## Al3CrO6 (space group R3)
r²SCAN+U results
(∂P/∂T)_V at 300 K (r2SCAN+U): 3.93 MPa/K

## tetragonal MnNiRb$_2$Cl$_6$ (space group No. 123)
r²SCAN+U+rVV10 results
(∂P/∂T)_V at 300 K (r2SCAN+U): 2.84 MPa/K